## Al4BSb3As2 (space group Cm)
DFT (PBEsol) results
mean nearest-neighbor distance dNN(Sb): 2.435 Å
mean nearest-neighbor distance dNN(As): 2.275 Å

## Ga₄B₂Sb₃P₃ (space group P1, triclinic)
DFT-LDA results
mean nearest-neighbor distance dNN(Sb): 2.271 Å